Simulation summary

the reaction Cu(hfac)(vtms)(g) + 11/2 H2O2(g) → Cu(s) + vtms(g) + 5 CO2(g) + 3 H2O(g) + 6 HF(g) (hfac: hexafluoroacetylacetonate, vtms: vinyltrimethylsilane, SiC5H12) was studied in r2SCAN+rVV10//rev-vdW-DF2 (remark: this method missed its lab check, putting depositions too far uphill), where its reaction energy without zero-point or thermal corrections equals -18.90 eV, its free energy of reaction, ΔG_r, at 200 °C and a partial pressure of 1 bar for each gas equals -25.09 eV, its free energy of reaction, ΔG_r, at 300 °C and a partial pressure of 1 bar for each gas equals -26.29 eV and its free energy of reaction, ΔG_r, at 400 °C and a partial pressure of 1 bar for each gas equals -27.48 eV.